- the gas-phase dissociative electron attachment e⁻ + Si2H5Cl → Si2H5 + Cl⁻, parent molecule: chlorodisilane: r²SCAN-D4//ωB97X-D3(BJ) (remark: not checked against measurements) thermodynamic threshold (T = 0 K) 0.83 eV
- electron-impact ion-pair formation from gas-phase SnCl₂Br giving SnCl₂⁺ and Br⁻: PBE0-D3(BJ)//ωB97X-D3(BJ) (remark: not checked against measurements) thermodynamic threshold (T = 0 K) 8.03 eV
- electron-impact cracking of NbF₅(PH₃) gas to NbF₄(PH₃)⁺ + F + 2e⁻: ωB97M-V//ωB97X-D3(BJ) (remark: not checked against measurements) thermodynamic threshold (T = 0 K) 12.65 eV
- dissociative (e,2e) reaction of gas-phase SnCl₃(NC₄H₈) leading to neutral SnCl₂(NC₄H₈) and the Cl⁺ ion, ligand: pyrrolidino: r²SCAN-D4//ωB97X-D3(BJ) (remark: not checked against measurements) thermodynamic threshold (T = 0 K) 16.01 eV
- the gas-phase dissociative ionization e⁻ + Ir(SiH3)(CO)2 → Ir(CO)2 + SiH3⁺ + 2 e⁻: B2GP-PLYP-D3(BJ)//ωB97X-D3(BJ) (remark: not checked against measurements; includes a large, rough spin-orbit shift) thermodynamic threshold (T = 0 K) 11.04 eV
- gas-phase dissociative ionization e⁻ + AuMe2 → AuMe + CH3⁺ + 2 e⁻: PBE0-D3(BJ)//ωB97X-D3(BJ) (remark: not checked against measurements) thermodynamic threshold (T = 0 K) 11.12 eV
- gas-phase dissociative electron attachment e⁻ + Co(C2Me2)(CO)(NO) → Co(C2Me2)(NO)⁻ + CO, C2Me2: 2-butyne: ωB97M-V//ωB97X-D3(BJ) (remark: not checked against measurements; spin-contaminated) thermodynamic threshold (T = 0 K) 0.13 eV
- gas-phase dissociative electron attachment e⁻ + GeCl3(OPh) → GeCl2(OPh) + Cl⁻: ωB97M-V//ωB97X-D3(BJ) (remark: not checked against measurements) thermodynamic threshold (T = 0 K) 0.27 eV
- gas-phase dissociative electron attachment e⁻ + TaF4(NHtBu) → TaF3(NHtBu) + F⁻: B2GP-PLYP-D3(BJ)//ωB97X-D3(BJ) (remark: not checked against measurements) thermodynamic threshold (T = 0 K) 2.86 eV
- the gas-phase dissociative ionization e⁻ + V(SiH3)Cl3 → VCl3 + SiH3⁺ + 2 e⁻: ωB97M-V//ωB97X-D3(BJ) (remark: not checked against measurements) thermodynamic threshold (T = 0 K) 9.33 eV
- gas-phase ion-pair formation e⁻ + Te(vinyl) → Te⁻ + C2H3⁺ + e⁻: PBE0-D3(BJ)//ωB97X-D3(BJ) (remark: not checked against measurements) thermodynamic threshold (T = 0 K) 9.48 eV
- dissociative (e,2e) reaction of gas-phase AsO₂I leading to neutral AsOI and the O⁺ ion: PBE0-D3(BJ)//ωB97X-D3(BJ) (remark: not checked against measurements) thermodynamic threshold (T = 0 K) 16.75 eV
- gas-phase dissociative ionization e⁻ + ZnMeEt → ZnMe + C2H5⁺ + 2 e⁻: r²SCAN-D4//ωB97X-D3(BJ) (remark: not checked against measurements) thermodynamic threshold (T = 0 K) 10.93 eV
- gas-phase ion-pair formation e⁻ + PhCF3 → Ph⁺ + CF3⁻ + e⁻, parent molecule: trifluoromethylbenzene: B2GP-PLYP-D3(BJ)//ωB97X-D3(BJ) (remark: not checked against measurements) thermodynamic threshold (T = 0 K) 11.18 eV
- the gas-phase dissociative ionization e⁻ + GaMe2F → GaMe2⁺ + F + 2 e⁻: ωB97M-V//ωB97X-D3(BJ) (remark: not checked against measurements) thermodynamic threshold (T = 0 K) 11.70 eV
- gas-phase dissociative ionization e⁻ + ScEtCl2 → ScCl2 + C2H5⁺ + 2 e⁻: PBE0-D3(BJ)//ωB97X-D3(BJ) (remark: not checked against measurements) thermodynamic threshold (T = 0 K) 11.06 eV
- gas-phase dissociative electron attachment e⁻ + SnEt2Cl → SnEtCl⁻ + C2H5: B2GP-PLYP-D3(BJ)//ωB97X-D3(BJ) (remark: not checked against measurements) thermodynamic threshold (T = 0 K) -0.02 eV
- gas-phase dissociative electron attachment e⁻ + ZnMe(OCH2CF3) → Zn(OCH2CF3)⁻ + CH3: PBE0-D3(BJ)//ωB97X-D3(BJ) (remark: not checked against measurements) thermodynamic threshold (T = 0 K) 1.12 eV
- NH₂⁻ formation via Nb atom loss upon electron attachment to gas-phase Nb(NH₂): CCSD(T)//ωB97X-D3(BJ) (remark: not checked against measurements) thermodynamic threshold (T = 0 K) 3.19 eV
- the gas-phase dissociative ionization e⁻ + disilazane → SiH3NH⁺ (rearranged) + SiH3 + 2 e⁻: CCSD(T)//ωB97X-D3(BJ) (remark: not checked against measurements) thermodynamic threshold (T = 0 K) 10.48 eV
- the gas-phase dissociative electron attachment e⁻ + GeF → Ge⁻ + F: ωB97M-V//ωB97X-D3(BJ) (remark: not checked against measurements) thermodynamic threshold (T = 0 K) 4.12 eV
- gas-phase dissociative ionization e⁻ + In(dmp) → In⁺ + dmp + 2 e⁻, dmp: 3-dimethylaminopropyl: CCSD(T)//ωB97X-D3(BJ) (remark: not checked against measurements) thermodynamic threshold (T = 0 K) 8.28 eV
- gas-phase ion-pair formation e⁻ + HfCl3(NEtMe) → HfCl2(NEtMe)⁺ (rearranged) + Cl⁻ + e⁻: ωB97M-V//ωB97X-D3(BJ) (remark: not checked against measurements) thermodynamic threshold (T = 0 K) 8.17 eV
- electron-impact ion-pair formation from gas-phase BClBr giving BCl⁺ and Br⁻: r²SCAN-D4//ωB97X-D3(BJ) (remark: not checked against measurements) thermodynamic threshold (T = 0 K) 9.38 eV
- dissociative attachment of a free electron to an isolated BeO molecule producing Be and O⁻: B2GP-PLYP-D3(BJ)//ωB97X-D3(BJ) (remark: not checked against measurements) thermodynamic threshold (T = 0 K) 3.18 eV
- gas-phase ion-pair formation e⁻ + Li(MeCp) → Li⁺ + MeCp⁻ + e⁻: B2GP-PLYP-D3(BJ)//ωB97X-D3(BJ) (remark: not checked against measurements) thermodynamic threshold (T = 0 K) 7.30 eV
- gas-phase dissociative ionization e⁻ + GaMe3(NH3) → GaMe3⁺ + NH3 + 2 e⁻: CCSD(T)//ωB97X-D3(BJ) (remark: not checked against measurements) thermodynamic threshold (T = 0 K) 9.36 eV
- gas-phase dissociative electron attachment e⁻ + Nb(O)Me3 → Nb(O)Me2 + CH3⁻: PBE0-D3(BJ)//ωB97X-D3(BJ) (remark: not checked against measurements) thermodynamic threshold (T = 0 K) 3.11 eV
- the gas-phase dissociative ionization e⁻ + Si(CH2tBu)F3 → Si(CH2tBu)F2 + F⁺ + 2 e⁻: r²SCAN-D4//ωB97X-D3(BJ) (remark: not checked against measurements) thermodynamic threshold (T = 0 K) 24.39 eV
- dissociative (e,2e) reaction of gas-phase RuHCl leading to neutral RuH and the Cl⁺ ion: ωB97M-V//ωB97X-D3(BJ) (remark: not checked against measurements; a ground state's spin is unsure) thermodynamic threshold (T = 0 K) 16.44 eV
- electron-impact ion-pair formation from gas-phase TaCl₅ giving TaCl₄⁺ and Cl⁻: PBE0-D3(BJ)//ωB97X-D3(BJ) (remark: not checked against measurements) thermodynamic threshold (T = 0 K) 7.25 eV
- the gas-phase ion-pair formation e⁻ + Rh(CO)(PMe3) → Rh(CO)⁻ + PMe3⁺ + e⁻: r²SCAN-D4//ωB97X-D3(BJ) (remark: not checked against measurements) thermodynamic threshold (T = 0 K) 8.02 eV